Computed values

We ran PBEsol on In2AlNAs2 (I-4m2) and found that its calculated Eg is 0.0 eV.
When SrCaN4 (C2) (+2% uniaxial strain along [010], other dimensions held) is calculated with HSE06, the calculated Eg is 0.0 eV.
We ran HSE06 on YHfAs (P4/nmm) and found that its calculated Eg is 0.0 eV.
When OsFeP4 (P2/m) is calculated with HSE06, the calculated Eg is 1.4 eV.